Compound	System	Method	Remark	¹⁷O quadrupolar coupling constant C_Q [MHz]	Quadrupole asymmetry parameter η
a-InGaZnO<sub>4</sub> at a low density of 4.75 g/cm³	O atom (bonded to 2 In and 1 Ga; 2.67 Å from the defect) at interstitial H (charge -1; as H on metal; nearest metals In at 1.9 Å, In at 1.9 Å, Ga at 3.2 Å, Ga at 3.2 Å and Zn at 3.3 Å)	r²SCAN	such values missed their lab check; a learned potential made the glass; usually not the lowest form at this charge; includes a lasting rearrangement of the glass	3.99	0.41